crystal, space group, method, remark, magnetization M [μ_B/atom]
hexagonal CsU3O9, "P6/mmm, no. 191", r2SCAN, the magnetic order is undecided, 0.1
cubic Ag24BiO4(PO4)7, "I23, no. 197", r²SCANh, -, 0.0
stannite Cu2MnGeTe4, -, r²SCAN+rVV10, -, 0.0
monoclinic InGa2P3, "Cc, no. 9", r²SCAN+rVV10, -, 0.0
monoclinic Ca2Pd9As3, "C2/c, no. 15", revTPSS, -, 0.0
Er5GaS4, I4/m, r²SCAN+rVV10, 4f moments left out, 0.0
orthorhombic Nb2Si, "Pnma, no. 62", r2SCAN, -, 0.0
KCaAs, P4/nmm, r²SCAN+rVV10, -, 0.0
monoclinic Sr3Ga3N5, "C2/c, no. 15", r2SCAN, -, 0.0
triclinic Ba8HgNi7F32, "P1, no. 1", r²SCAN+U, the magnetic order is undecided, 0.0
Hf36Sn18SbP17, P-3m1, r2SCAN, -, 0.0
CaNi4B, P6/mmm, r2SCAN, -, 0.0
monoclinic Ba2TiSe4, "P21/m, no. 11", HSEsol, -, 0.0
orthorhombic BiInTe, "Pnma, no. 62", r²SCAN+rVV10, -, 0.0
trigonal Pt2In3, "P-3m1, no. 164", r2SCAN, -, 0.0
Hf4Fe3Cu, P4/mmm, r2SCAN, the magnetic order is undecided, 0.1
orthorhombic Ba3Tl2O, "Cmcm, no. 63", r²SCAN+rVV10, -, 0.0
orthorhombic Zr3InN, "Cmcm, no. 63", r2SCAN, -, 0.0
trigonal Sc2C, "P-3m1, no. 164", r²SCAN+D4, -, 0.0
orthorhombic Nb3Ni3Ga2, "Cmcm, no. 63", r2SCAN, -, 0.0
tetragonal SrLa8Hf15Ir16, "P-4m2, no. 115", PBEsol, -, 0.0
orthorhombic SrCaSn, "Pnma, no. 62", HSE06, -, 0.0
Cu2MnTe2, P2/c, r²SCAN+rVV10, -, 0.0
monoclinic Pb5Zr4TiO15, "Cm, no. 8", r2SCAN, -, 0.0
Tb3AuO6, P-1, r2SCAN, 4f moments left out, 0.0
tetragonal CuHgTe2, "I-42d, no. 122", r²SCAN+rVV10, -, 0.0
monoclinic ScNbTe5, "P21/m, no. 11", r²SCAN+rVV10, -, 0.0
monoclinic Tl7AgS8O24F8, "Cm, no. 8", HSE06, -, 0.0
tetragonal Ni34Mn3O40, "I4/mmm, no. 139", r²SCAN+U, -, 0.0
tetragonal Fe2Co3, "I4/mmm, no. 139", r2SCAN, -, 2.3
Fe2Be, I4/mcm, r2SCAN, -, 1.6
orthorhombic La5Ga2Sb2, "Cmce, no. 64", r2SCAN, -, 0.1